Computed values

| Formula | Case | Functional | Density of states N(E) averaged over approximately EF ± 0.2 eV [states/eV per atom] | E_strained − E_unstrained [meV/atom] | Direction-averaged in-plane stress σip (positive for tension) [GPa] |
|---|---|---|---|---|---|
| orthorhombic platinum monogermanide | +1.6% biaxial strain in the (001) plane, other dimensions held | r2SCAN | 0.240 | 8.783 | 5.309 |